At the DFT-r2SCAN level, CaAg₂RhF₈ [P2/m] shows an elastic stiffness C46 of 2.4 GPa.

According to DFT-r2SCAN, RhPdGe₂ [P2₁/m] has an elastic stiffness C44 of 76.4 GPa, an elastic stiffness C55 of 94.4 GPa, an elastic stiffness C66 of 81.9 GPa, an elastic stiffness C15 of 2.2 GPa, an elastic stiffness C25 of -1.1 GPa and an elastic stiffness C35 of 3.8 GPa.

At the DFT-r2SCAN level, Pb₂YSbO₆ [C2/c] shows an elastic stiffness C11 of 181 GPa, an elastic stiffness C12 of 59.3 GPa, an elastic stiffness C13 of 106 GPa, an elastic stiffness C22 of 165 GPa, an elastic stiffness C23 of 97.1 GPa and an elastic stiffness C33 of 225 GPa.

According to r2SCAN+U, GdNi₂O₄ [C2/c] has an elastic stiffness C44 of 73.2 GPa, an elastic stiffness C55 of 78.9 GPa, an elastic stiffness C66 of 69.5 GPa, an elastic stiffness C15 of 33.7 GPa, an elastic stiffness C25 of 15.1 GPa and an elastic stiffness C35 of -3.2 GPa.

At the r2SCAN+rVV10 level, Ta₃MoSeS₇ [R3m] shows an elastic stiffness C11 of 204 GPa, an elastic stiffness C12 of 65.3 GPa, an elastic stiffness C13 of 9.3 GPa, an elastic stiffness C33 of 49.3 GPa, an elastic stiffness C44 of 13.0 GPa and an elastic stiffness C14 of 3.1 GPa.

According to DFT-r2SCAN, La₅Al₂Bi [I4/mcm] has an elastic stiffness C11 of 68.9 GPa, an elastic stiffness C12 of 36.3 GPa, an elastic stiffness C13 of 36.6 GPa, an elastic stiffness C33 of 45.7 GPa, an elastic stiffness C44 of 25.4 GPa and an elastic stiffness C66 of 27.5 GPa.

At the DFT-r2SCAN level, Ca₅P₈ [C2/m] shows an elastic stiffness C44 of 42.7 GPa, an elastic stiffness C55 of 45.9 GPa, an elastic stiffness C66 of 41.7 GPa, an elastic stiffness C15 of -5.5 GPa, an elastic stiffness C25 of 11.3 GPa and an elastic stiffness C35 of 1.1 GPa.

At the r2SCAN+rVV10 level, BaYbCdSb2 [Cmc21] shows an elastic stiffness C44 of 17.4 GPa, an elastic stiffness C55 of 26.9 GPa and an elastic stiffness C66 of 39.0 GPa.

According to r2SCAN+U, Mg₂MnTaO₆ [P1] has an elastic stiffness C24 of 32.1 GPa, an elastic stiffness C25 of -6.9 GPa, an elastic stiffness C26 of 1.3 GPa, an elastic stiffness C34 of 26.7 GPa, an elastic stiffness C35 of -10.4 GPa and an elastic stiffness C36 of -1.2 GPa.

At the r2SCAN+U level, La₂ZnMoO₆ [P1̄] shows an elastic stiffness C45 of -0.8 GPa, an elastic stiffness C46 of 10.4 GPa and an elastic stiffness C56 of -5.1 GPa.

According to r2SCAN+rVV10, CuIn5Se8 [C2] has an elastic stiffness C44 of 25.4 GPa, an elastic stiffness C55 of 9.4 GPa, an elastic stiffness C66 of 25.3 GPa, an elastic stiffness C15 of -0.3 GPa, an elastic stiffness C25 of 0.0 GPa and an elastic stiffness C35 of 0.4 GPa.

At the r2SCAN+U level, AgCr₃O₈ [C2/m] shows an elastic stiffness C46 of 8.7 GPa.

At the DFT-r2SCAN level, ZnSO4 [I-4] shows an elastic stiffness C11 of 33.1 GPa, an elastic stiffness C12 of 2.2 GPa, an elastic stiffness C13 of 18.7 GPa, an elastic stiffness C33 of 34.1 GPa, an elastic stiffness C44 of 12.8 GPa and an elastic stiffness C66 of 9.7 GPa.

At the r2SCAN+U level, BiFeSc2O6 [R3] shows an elastic stiffness C11 of 286 GPa, an elastic stiffness C12 of 147 GPa, an elastic stiffness C13 of 114 GPa, an elastic stiffness C33 of 215 GPa, an elastic stiffness C44 of 69.0 GPa and an elastic stiffness C14 of 3.7 GPa.

At the r2SCAN+rVV10 level, C5H6O4S3 [C2/c] shows an elastic stiffness C44 of 12.6 GPa, an elastic stiffness C55 of 8.2 GPa, an elastic stiffness C66 of 6.3 GPa, an elastic stiffness C15 of 2.9 GPa, an elastic stiffness C25 of -2.3 GPa and an elastic stiffness C35 of 1.4 GPa.

At the r2SCAN+rVV10 level, Bi₄As₂Se₃ [P3̄m1] shows an elastic stiffness C11 of 104 GPa, an elastic stiffness C12 of 26.3 GPa, an elastic stiffness C13 of 25.1 GPa, an elastic stiffness C33 of 48.7 GPa, an elastic stiffness C44 of 28.5 GPa and an elastic stiffness C14 of -13.9 GPa.